Calculated properties

Compound & System & Method & Remark & Result \\
\hline
H-Ge(100) surface (2×1, 1 H on each dimer atom) & etch step (*Ge)2(*GeH)GeH + H2O(g) + NH3(g) → (*Ge)2(*GeH)Ge(OH) + H2(g) + NH3(g) (H2O replacing H, with NH3 as the proton's relay), periodic slab with a lateral area of 1.28 nm² & r²SCAN+rVV10 & this method missed its lab check on barriers & activation barrier (from the adsorbed state) 1.39 eV; transition-state energy (relative to the separated reactants) 0.67 eV; reverse barrier (from the adsorbed products) 1.13 eV; overall barrier (largest rise from any state to a later one, desorption included) 1.39 eV \\
orthorhombic (Pca2_1) ZrO₂(001) ferroelectric capacitor with Rh(111) electrodes at zero bias & thickness 8 cation planes, fcc-Rh strained in plane to the ferroelectric, atomically sharp interfaces, monodomain, polarization with respect to the cubic fluorite phase & r²SCAN+rVV10 & not checked against measurements & out-of-plane polarization in the film's middle as a share of the bulk's 113 % \\
H-transfer step from adsorbed CHCHCCH to the Cu(111) surface, CHCHCCH* → CHCHCC* + H* & - & r²SCAN+rVV10//rev-vdW-DF2 & not checked against measurements & reaction energy (each species adsorbed separately) 0.27 eV \\
a-SiO₂ with 4.1 OH/nm² & reaction O-H* + Sn(NMe2)4 → O-Sn(NMe2)3* + HNMe2 (first ligand exchange), 1.45 nm² slab cell & rev-vdW-DF2//r²SCAN+rVV10 & r2SCAN+rVV10 missed its lab check on barriers; no saddle was found; one patch of a glass that a learned potential made; the barrier from the intact adsorbed state is unknown & overall barrier (largest rise from any state to a later one, desorption included) 0.41 eV \\
an isolated pair of neutral Kr and Ta atoms & lowest electronic state found, head-on collision, by centre-of-mass energy & scalar-relativistic ωB97M-V & not checked against measurements; lacks spin-orbit coupling, which matters here & distance of closest approach (at 1 eV) 2.401 Å; distance of closest approach (at 3 eV) 2.102 Å; distance of closest approach (at 10 eV) 1.790 Å; distance of closest approach (at 30 eV) 1.499 Å; distance of closest approach (at 100 eV) 1.190 Å \\
dissociation of adsorbed cyclo[CH₂CH₂CH₂CH₂CH₂] into cyclo[CH₂CH₂CH₂CH₂CH]* and H* on Rh(111) & - & harmonic transition-state theory on rev-vdW-DF2 & this method missed its lab check on barriers & log10 of the forward rate constant in s⁻¹ (200 °C) 7.2; log10 of the forward rate constant in s⁻¹ (300 °C) 8.2; log10 of the forward rate constant in s⁻¹ (400 °C) 8.8; log10 of the backward rate constant in s⁻¹ (300 °C, per site at unit coverages) 7.4; log10 of the reaction probability per collision from the gas (300 °C) -2.3 \\
a-InGaZnO₄ & O atom (bonded to 2 Ga and 2 Zn; to 2 Ga and 1 Zn without the defect; 3.66 Å from the defect) at an O vacancy (charge +2; the missing O was bonded to 1 Ga and 2 Zn; nearest metals Zn at 1.9 Å, Ga at 2.1 Å, Zn at 2.6 Å, Zn at 2.8 Å and Zn at 3.3 Å) & r2SCAN & not checked against measurements; a learned potential made the glass; without the cell's charged background, about 0.2 eV higher per unit of positive charge; with the core hole its sign may differ & initial-state O 1s binding-energy shift (relative to its element's mean in the defect-free film) 0.71 eV; initial-state O 1s binding-energy shift (relative to the same atom without the defect) 0.50 eV \\
CH₂NH adsorbed on Si-terminated PtSi(011) (axes b < a < c) & - & optB88-vdW//rev-vdW-DF2 & the same calculation in rev-vdW-DF2 missed its lab check on binding energies & harmonic free energy of adsorption at 10 Pa (200 °C) -0.69 eV; harmonic free energy of adsorption at 10 Pa (300 °C) -0.43 eV; harmonic free energy of adsorption at 10 Pa (400 °C) -0.17 eV \\